{"formula": "MgZnO2", "sg": "R3m", "xc": "GGA-PBEsol", "volume [Å³ per atom]": 11.9}